First-principles data

Compound; Case; Method; Remark; Transition-state energy (relative to the separated reactants) [eV]; Activation barrier (from the adsorbed state) [eV]; Shift of the transition-state energy by the inhibitor (inhibited less uninhibited surface, each at its best site) [eV]
amorphous SiO2 film surface with an areal OH density of 4.1/nm²; "reaction O-H* + MoOCl4 → O-MoOCl3* + HCl at a full inhibitor layer of acetic acid (bound by AcOH + OH* → C2H3O2* + H2O; 3.4 per nm²), 1.45 nm² surface unit cell"; optB88-vdW//r2SCAN+rVV10; "not checked against measurements; an unconfirmed saddle; one patch of a glass that a learned potential made; the slab has a lower form"; 1.35; 2.46; 1.77